Simulation summary

| Crystal | Space group | Case | Method | Remark | Axial ⁹¹Zr hyperfine coupling b (A∥ = a + 2b) [MHz] |
|---|---|---|---|---|---|
| monoclinic ZrO2 | P21/c | interstitial Zr, charge +1, spin 1/2, about C1 symmetry, nucleus: Zr with 7 O at 2.06 to 2.33 Å and 1 Zr at 2.57 Å, 2.57 Å from the atom with the most spin | DFT-HSE06 | hardly checked against measurements for such a metal; the orbital term is left out, and may be large; the isotropic part lacks core polarization | 2.36 |